Computed values

DFT (PBEsol) gives TlCrS2 (R-3m) (remark: not the ground state) a formation energy of -0.51 eV per atom.
DFT (PBE) predicts that PbHgSe2 (P3m1) (remark: doubtful: it includes the strain energy of another functional's geometry) has a formation energy of -0.26 eV per atom.
PBE+D3(BJ) predicts that BiVSe4 (P-6m2) has a formation energy of -0.23 eV per atom.
DFT (r2SCAN) gives TaNbC (P3m1) (remark: doubtful: it includes the strain energy of another functional's geometry) a formation energy of -0.68 eV per atom.
DFT (LDA) predicts that ordered KTa0.5Nb0.5O3 (R3m) (remark: doubtful: it includes the strain energy of another functional's geometry) has a formation energy of -3.05 eV per atom.
PET-OMAD-S (machine-learned potential) predicts that ordered AlP0.25As0.25Sb0.5 (R3m) has a formation energy of -0.25 eV per atom.
DFT (PBEsol) predicts that GePbCSn (R3m) (remark: doubtful: it includes the strain energy of another functional's geometry) has a formation energy of 0.84 eV per atom.
DFT (PBEsol) predicts that NaZnP (P4/nmm) has a formation energy of -0.41 eV per atom.
DFT (r2SCAN) predicts that La3Mo2N3O4 (I-4m2) has a formation energy of -2.24 eV per atom.
PET-OMat-S (machine-learned potential) predicts that Fe2PtPd9 (P4/mmm) has a formation energy of -0.09 eV per atom.
DFT (PBE) gives Al6PAs3Sb2 (P3m1) a formation energy of -0.16 eV per atom.
PBE+U predicts that AgCu2FeF7 (C2/c) has a formation energy of -1.89 eV per atom.
DFT (PBEsol) gives NaInCu2O4 (Amm2) a formation energy of -0.91 eV per atom.
DFT (r2SCAN) predicts that SrPd2As2 (P4/nmm) (remark: doubtful: it includes the strain energy of another functional's geometry) has a formation energy of -0.84 eV per atom.
DFT (PBE) gives Si6GeSn5 (P3m1) a formation energy of 0.15 eV per atom.
DFT (PBE) predicts that CrTiMoN3 (P3m1) (remark: doubtful) has a formation energy of -0.71 eV per atom.
MACE-MPA-0 (machine-learned potential) predicts that InAlSe3 (R-3c) has a formation energy of -0.53 eV per atom.
DFT (r2SCAN) predicts that CdSnSbBi (R3m) (remark: doubtful: it includes the strain energy of another functional's geometry) has a formation energy of 0.16 eV per atom.
r2SCAN+SOC gives a sheet of HfSSe a formation energy of -1.45 eV per atom.
DFT (PBE) gives Ga3N2P (P3m1) (remark: doubtful: it includes the strain energy of another functional's geometry) a formation energy of -0.23 eV per atom.
optB86b-vdW gives NbWTe4 (P-6m2) a formation energy of -0.23 eV per atom.
DFT (PBEsol) predicts that Hf3Ti4N7 (C2/m) has a formation energy of -1.88 eV per atom.
revTPSS gives PdAu2 (Cmcm) (remark: doubtful: it includes the strain energy of another functional's geometry) a formation energy of -0.07 eV per atom.
rev-vdW-DF2 gives MoPF (P-6m2) a formation energy of -0.65 eV per atom.
PET-MAD-S 1.6 (machine-learned potential) predicts that LiAg2Al (Fm-3m) has a formation energy of -0.22 eV per atom.
DFT (PBEsol) gives AgCd2GaO4 (P2/m) a formation energy of -1.01 eV per atom.
DFT (PBEsol) gives Si3CO8 (C2) a formation energy of -2.35 eV per atom.
rVV10 predicts that SnGeO2 (Cm) has a formation energy of -1.24 eV per atom.
rev-vdW-DF2 gives ordered Sn0.5Ge0.5S (Pmn2_1) a formation energy of -0.49 eV per atom.
DFT (PBEsol) predicts that zircon-type ScPO4 has a formation energy of -3.03 eV per atom.
rev-vdW-DF2 predicts that ZnSnN2 (P-6m2) has a formation energy of 0.61 eV per atom.
PBE+D3 gives ordered LiBa0.5Sr0.5H3 (P4/mmm) (remark: doubtful: it includes the strain energy of another functional's geometry) a formation energy of -0.60 eV per atom.